DFT results

* ScInVCl6 [P-31c]: r²SCAN+U+rVV10 avg. Bader charge (Sc) 2.01 e, avg. Bader charge (In) 0.86 e, avg. Bader charge (V) 1.45 e, avg. Bader charge (Cl) -0.72 e
* ScCu4S4 [I-42m]: DFT-r2SCAN avg. Bader charge (Cu) 0.51 e, avg. Bader charge (Sc) 1.65 e, avg. Bader charge (S) -0.92 e
* Li2TaVSe4 [P-6m2]: DFT-r2SCAN avg. Bader charge (Li) 0.89 e, avg. Bader charge (Ta) 1.45 e, avg. Bader charge (V) 1.33 e, avg. Bader charge (Se) -1.14 e
* Mg11Ni4Ga9 [Cmmm]: DFT-r2SCAN avg. Bader charge (Mg) 1.52 e, avg. Bader charge (Ni) -1.61 e, avg. Bader charge (Ga) -1.15 e
* BaBi5 [Cmmm]: r²SCAN+rVV10 avg. Bader charge (Ba) 1.20 e, avg. Bader charge (Bi) -0.24 e
* Os2NBr8 [C2/m]: r²SCAN+rVV10 avg. Bader charge (Os) 1.37 e, avg. Bader charge (N) -0.70 e, avg. Bader charge (Br) -0.25 e
* GaZnCu2 [Pmmn]: DFT-r2SCAN avg. Bader charge (Cu) -0.14 e, avg. Bader charge (Zn) 0.19 e, avg. Bader charge (Ga) 0.10 e
* SnHfBa2O6 [Fm-3m]: DFT-r2SCAN avg. Bader charge (Ba) 1.58 e, avg. Bader charge (Hf) 2.68 e, avg. Bader charge (Sn) 2.57 e, avg. Bader charge (O) -1.40 e
* V5Cr4Al [P4/mmm]: DFT-r2SCAN avg. Bader charge (V) 0.41 e, avg. Bader charge (Cr) -0.45 e, avg. Bader charge (Al) -0.23 e
* GaScS3 [Pnma]: DFT-r2SCAN avg. Bader charge (Sc) 1.88 e, avg. Bader charge (Ga) 1.30 e, avg. Bader charge (S) -1.06 e
* Pd5YCaGe2 [P4/mmm]: DFT-r2SCAN avg. Bader charge (Ca) 1.35 e, avg. Bader charge (Y) 1.85 e, avg. Bader charge (Pd) -0.60 e, avg. Bader charge (Ge) -0.11 e
* Au2O7Se2 [Pba2]: r²SCAN+rVV10 avg. Bader charge (Au) 1.26 e, avg. Bader charge (Se) 2.10 e, avg. Bader charge (O) -0.96 e
* LiKCs2Te2 [Ibam]: r²SCAN+rVV10 avg. Bader charge (Cs) 0.74 e, avg. Bader charge (K) 0.74 e, avg. Bader charge (Li) 0.89 e, avg. Bader charge (Te) -1.55 e
* SnY4Se2S [Imma]: r²SCAN+rVV10 avg. Bader charge (Y) 1.71 e, avg. Bader charge (Sn) -1.99 e, avg. Bader charge (Se) -1.58 e, avg. Bader charge (S) -1.69 e
* Ga4Sr3Ge4 [C2/m]: DFT-r2SCAN avg. Bader charge (Sr) 1.36 e, avg. Bader charge (Ga) -0.20 e, avg. Bader charge (Ge) -0.83 e
* Ag6InSb [P4/mmm]: DFT-r2SCAN avg. Bader charge (Ag) -0.06 e, avg. Bader charge (In) 0.45 e, avg. Bader charge (Sb) -0.07 e
* PtPdSi2 [P21/m]: DFT-r2SCAN avg. Bader charge (Pd) -0.56 e, avg. Bader charge (Pt) -1.25 e, avg. Bader charge (Si) 0.90 e
* Mg23La6 [Fm-3m]: DFT-r2SCAN avg. Bader charge (La) 0.90 e, avg. Bader charge (Mg) -0.23 e
* Sc3Ni8Cu [R3m]: DFT-r2SCAN avg. Bader charge (Sc) 1.55 e, avg. Bader charge (Ni) -0.56 e, avg. Bader charge (Cu) -0.17 e
* Zn2Ir2NiCoTa2 [P-4m2]: DFT-r2SCAN avg. Bader charge (Ta) 1.47 e, avg. Bader charge (Co) -0.14 e, avg. Bader charge (Ni) -0.31 e, avg. Bader charge (Ir) -1.57 e, avg. Bader charge (Zn) 0.33 e
* Sr2CoN [P4/mmm]: r²SCAN+rVV10 avg. Bader charge (Sr) 1.11 e, avg. Bader charge (Co) -0.63 e, avg. Bader charge (N) -1.58 e
* V4MgO8 [Cm]: r²SCAN+U avg. Bader charge (Mg) 1.76 e, avg. Bader charge (V) 2.07 e, avg. Bader charge (O) -1.25 e
* CuCe2LaN4 [Cmcm]: DFT-r2SCAN avg. Bader charge (La) 1.87 e, avg. Bader charge (Ce) 1.97 e, avg. Bader charge (Cu) 0.50 e, avg. Bader charge (N) -1.58 e
* PdTi2Zr [P4/mmm]: DFT-r2SCAN avg. Bader charge (Zr) 0.09 e, avg. Bader charge (Ti) 0.74 e, avg. Bader charge (Pd) -1.58 e
* Cr2AuTe4 [Fd-3m]: r²SCAN+rVV10 avg. Bader charge (Au) -0.23 e, avg. Bader charge (Cr) 0.97 e, avg. Bader charge (Te) -0.43 e
* Fe4MoSc [F-43m]: DFT-r2SCAN avg. Bader charge (Sc) 1.53 e, avg. Bader charge (Mo) 0.01 e, avg. Bader charge (Fe) -0.38 e
* V2Pd8Al [C2/m]: DFT-r2SCAN avg. Bader charge (V) 1.19 e, avg. Bader charge (Pd) -0.51 e, avg. Bader charge (Al) 1.74 e
* CaN [C2/m]: DFT-r2SCAN avg. Bader charge (Ca) 1.40 e, avg. Bader charge (N) -1.40 e
* Cu2Pd3B [Cmmm]: DFT-r2SCAN avg. Bader charge (Pd) -0.19 e, avg. Bader charge (Cu) 0.15 e, avg. Bader charge (B) 0.27 e
* Ti2Er2O5S2 [I4/mmm]: DFT-r2SCAN avg. Bader charge (Er) 2.08 e, avg. Bader charge (Ti) 2.33 e, avg. Bader charge (O) -1.25 e, avg. Bader charge (S) -1.29 e
* C7H10N6O8S [P-1]: r²SCAN+rVV10 avg. Bader charge (C) 0.40 e, avg. Bader charge (H) 0.47 e, avg. Bader charge (O) -0.69 e, avg. Bader charge (N) -0.33 e, avg. Bader charge (S) -0.06 e
* B2S3 [P21/c]: r²SCAN+rVV10 avg. Bader charge (B) 1.77 e, avg. Bader charge (S) -1.18 e